Computed values

Task: estimate the HSE06 result for hydrogen in an interstitial position complexed with a vacant arsenic site in GaAs (charge +1, spin 1/2, about Cs symmetry, nucleus: As with 4 Ga at 2.45 Å, 6.22 Å from the atom with the most spin) (remark: this charge is never the stable one; rough, as it's sensitive to the k-mesh).
Answer: C_Q(⁷⁵As) 5.98 MHz and η_Q 0.44